{"compound": "brownmillerite-type Sr₂In₂O₅", "system": "under uniaxial strain of +0.8% in the [100] direction", "method": "DFT (PBEsol)", "remark": "doubtful", "one-third of the trace of the high-frequency dielectric tensor": 4.319, "n_∞ (orientational average)": 2.078}
{"compound": "rhombohedral NaLiSn₂Cl₆", "space_group": "R3", "method": "hybrid DFT (HSE06)", "Debye temperature derived from elastic moduli [K]": 134.3}
{"compound": "monoclinic BaAs₂Sb", "space_group": "C2/m", "method": "HLE17", "average electron effective mass [m_0]": 0.38}
{"compound": "rhombohedral LaInS₂", "space_group": "R3̄m", "method": "DFT (r2SCAN)", "E_f [eV per atom]": -1.64}
{"compound": "tetragonal SnPb₂CGe₂", "space_group": "I4̄m2", "method": "DFT (r2SCAN)", "average volume per atom [A^3/atom]": 26.3}
{"compound": "orthorhombic WTa₃", "space_group": "Cmmm", "method": "PET-MAD-S 1.6 (machine-learned potential)", "E_f [eV per atom]": -0.03}
{"compound": "tetragonal Pt₅GaP", "space_group": "P4/mmm", "method": "PET-OMat-S (machine-learned potential)", "remark": "without LO-TO splitting", "top zone-centre optical mode [cm-1]": 340}
{"compound": "tetragonal Pt₂CuIn", "space_group": "I4/mmm", "method": "OFR2", "electronic density of states near the Fermi level (within about 0.2 eV) [states/eV per atom]": 0.281, "mean Fermi speed [10⁵ m/s]": 9.516}
{"compound": "rhombohedral MgCdSeTe", "space_group": "R3m", "system": "under 4 GPa", "method": "DFT (PBEsol)", "average volume per atom [A^3/atom]": 28.0}
{"compound": "monoclinic Zn₂Si₂PSb₃", "space_group": "C2", "method": "hybrid DFT (HSE06)", "calculated E_g (direct) [eV]": 1.318}
{"compound": "ZnSe", "space_group": "P63/mmc", "method": "DFT (LDA)", "electronic density of states near the Fermi level (within about 0.2 eV) [states/eV per atom]": 0.167, "mean Fermi speed [10⁵ m/s]": 3.842, "E − E_ZB [meV per atom]": 283.1}
{"compound": "monoclinic Au₂CaSiSe₂Te₂", "space_group": "C2", "method": "DFT (LDA)", "remark": "doubtful: the cell's symmetry or starting geometry may have kept it from a lower structure", "calculated E_g (direct) [eV]": 0.184}